compound & space group & theory & result \\
\hline
orthorhombic Ca$_3$Ni$_3$Zn$_8$ & Immm, #71 & DFT-r2SCAN & states at the Fermi level per eV per atom of its element (Ca 3d) 0.50; states at the Fermi level per eV per atom of its element (Ni 3d) 0.53; states at the Fermi level per eV per atom of its element (Zn 3d) 0.008 \\
tetragonal Cu$_4$MgSc$_5$ & P4/mmm, #123 & DFT-r2SCAN & interband ε2 (3 eV) 7.5; interband ε2 (5 eV) 7.1 \\
triclinic Na$_4$O$_5$Se & P$\bar{1}$, #2 & r²SCAN + spin-orbit coupling & valence spin splitting 0.00 meV; valence spin splitting coefficient α 0.00 eV Å; conduction spin splitting 0.00 meV; conduction spin splitting coefficient α 0.00 eV Å \\
orthorhombic Ag$_2$BaS$_4$Sn & I222, #23 & DFT-r2SCAN & bulk over shear modulus 2.34; longitudinal sound speed 3.49 km/s; transverse sound speed 1.82 km/s; mean sound speed 2.04 km/s; Debye temperature 207 K; minimum lattice thermal conductivity 0.46 W/(m K) \\